Simulation summary

With PBEsol, we obtain for the point defect Se_Bi in MgAgBi (space group P4/nmm, no. 129) (on 1 of 8 sublattice sites) an electronic DOS in a window of about ±0.4 eV centered on the Fermi energy of 0.271 states/eV per atom.
Calculations on the point defect W_i× in YW4O12 (space group I4/mmm, no. 139) (34-atom simulation cell) with r²SCAN yield an electronic DOS in a window of about ±0.4 eV centered on the Fermi energy of 0.348 states/eV per atom.
Calculations on KBiSe2 (space group R3m, no. 160) with MACE-MPA-0 (machine-learned potential) yield a VRH shear modulus G of 15.72 GPa, a Young's modulus (Voigt–Reuss–Hill average) of 40.39 GPa, a C11 of 55.49 GPa, a C12 of 22.69 GPa, a C13 of 17.56 GPa and a C33 of 54.63 GPa.
With PBEsol, we obtain for LaPd2Sb2 (space group P4/nmm, no. 129) an E_f of -0.91 eV atom⁻¹.